Simulation summary

the reaction SiH3CH3* → SiH2CH3* + H* on Si-terminated CoSi2(111) precovered with 0.7 iPr-dad per nm², 1.49 nm² cell, iPr-dad: 1,4-diisopropyl-1,4-diazabutadiene; rev-vdW-DF2 (remark: not checked against measurements); reaction energy (each species adsorbed separately): -0.92 eV
As-substituted diamond (Fd-3m, As/(As+C) = 0.781%, As content 1.4×10²¹ cm⁻³), periodically repeated neutral impurity with -43m point symmetry, at the pure host's r2SCAN lattice constants; r²SCAN (remark: not checked against measurements); mean nearest-neighbor distance of As: 1.763 Å; displacement of As from the lattice site: 0.00 Å; mean nearest-neighbor distance of the replaced atom in the undoped host: 1.541 Å
isolated slab with 5 metal-atom layers built from bulk Fm-3m HfO$_2$ in the (111) orientation, 2 O replaced by NH on each surface per 44 Å² cell; r2SCAN+rVV10 (remark: not checked against measurements; the film left that phase as it relaxed, and what it became depends on the search); spacing between cation layers 1 and 2 (counted from the surface, mean of both faces): 2.918 Å; spacing between cation layers 2 and 3 (counted from the surface, mean of both faces): 2.956 Å
clean Ru(0001), band of the bend of CH bonded to two C and Ru (mixed with the bend of CH bonded to two C; skeletal bend at CH bonded to two C and Ru; the 5th highest in wavenumber of 6 such; 2 modes per cell) at the reacting site before the step C5H5* + H* → CpH (earlier: CpH dissociates at a bond to H), computational cell 1.0 nm² in area; rev-vdW-DF2 (remark: not checked against measurements); infrared intensity (per cell, field normal to the surface): 7.7 km/mol
Hf1 O4 Zr1 (Pc), defect pair of a La atom occupying a Zr lattice site and a C atom occupying an O lattice site (LaZr–CO), polar orthorhombic phase, Hf and Zr in alternate (001) planes, charge 0, at a 3-fold site of O, C1 symmetry, local vibrational mode: the only one, mainly a stretch of O-C; r²SCAN; share of the mode's kinetic energy (on the defect's C): 0.61; share of the mode's kinetic energy (on an O 1.44 Å from the defect's C): 0.37
m-ZrO$_2$, defect pair of a F atom occupying an O lattice site and a Cl atom occupying an O lattice site (FO–ClO), charge +1, spin 1/2, on the O site with 3 Zr at a mean 2.09 Å and the O site with 3 Zr at a mean 2.09 Å, about C1 symmetry, nucleus: Zr with 7 O at 2.05 to 2.26 Å, 3.23 Å from the atom with the most spin; r2SCAN on HSE06 geometries; net spin on the atom (in its Voronoi cell): 0.055 electrons
OOH(ads) on Ir(111) with an initial acetylacetonate coverage of 3.1 per nm², 1.61 nm² cell, acac: acetylacetonate; rev-vdW-DF2 (remark: this method missed its lab check on clean surfaces; the layer rearranges into a lower form than its reference; an adsorbed state may be short-lived; the layer has a lower arrangement that the search missed; the search may have missed a lower arrangement of the layer); formation energy (against H2O(g) and H2(g)): 3.55 eV
gaseous MoSF, name: fluorosulfidomolybdenum; binary-encounter-Bethe (BEB) theory on G0W0 levels//ωB97X-D3(BJ) (remark: not checked against measurements); total electron-impact ionization cross section at 70 eV: 10.3 Å²; total electron-impact ionization cross section at 100 eV: 10.0 Å²; total electron-impact ionization cross section at 200 eV: 8.02 Å²; total electron-impact ionization cross section at 500 eV: 4.78 Å²; total electron-impact ionization cross section at 1000 eV: 2.92 Å²